Computed values

one-shot HSE06 on r2SCAN+rVV10 orbitals and geometries predicts that a free-standing (001) film of 8 cation layers cut from tetragonal (P42/nmc) ZrO2 (indexed on a 3.6 × 3.6 × 5.2 Å cell, with 2 H2O taken up on each face per 26 Å² cell) (remark: not checked against measurements; it may have no barrier to the lower form; sensitive to the arrangement of H; only metastable) has an ionisation energy minus that of the adsorbate-free film (taken from the bulk valence band edge, mean of both sides) of -1.29 eV.
one-shot HSE06 on r2SCAN+rVV10 orbitals and geometries predicts that a free-standing (101) slab of polar orthorhombic (Pca21) Hf0.5Zr0.5O2 with 8 cation layers (polar c axis, alternating Hf/Zr planes, F⁻ and H⁺ added to the positive and negative faces respectively, 1 of each per 37 Å² surface cell) (remark: not checked against measurements; sensitive to the arrangement of H) has an ionisation energy minus that of the adsorbate-free film (taken from the bulk valence band edge, mean of both sides) of -0.10 eV.
one-shot HSE06 on r2SCAN+rVV10 orbitals and geometries gives a substrate-free HfO2 film 6 cation layers thick, cut parallel to the (001) plane of the monoclinic P21/c crystal (26 Å² surface cell, 2 O swapped for NH on each of the top and bottom faces) (remark: not checked against measurements; sensitive to the arrangement of H) an ionisation energy minus that of the adsorbate-free film (taken from the bulk valence band edge, mean of both sides) of -1.95 eV.